Calculated properties

the gas-phase reaction of Co(CH2CHCH2)(CO)2 with CH3OH giving the oxidative-addition product CoH(CH2CHCH2)(CH3O)(CO)2 was studied in ωB97M-V//ωB97X-D3(BJ), where its Eckart tunneling factor at the highest transition state (100 °C) equals 1.9, its Eckart tunneling factor at the highest transition state (200 °C) equals 1.5, its Eckart tunneling factor at the highest transition state (300 °C) equals 1.3 and its Eckart tunneling factor at the highest transition state (400 °C) equals 1.2.
Within r²SCAN+rVV10, one O atom on free-standing graphene with a six-atom hole (one ring) whose 6 rim atoms are replaced by O (where it lands) is found to have a harmonic wavenumber of the guest with the sheet held still (highest mode) of 737 cm-1, a harmonic wavenumber of the guest with the sheet held still (2nd highest mode) of 483 cm-1 and a harmonic wavenumber of the guest with the sheet held still (3rd highest mode) of 406 cm-1.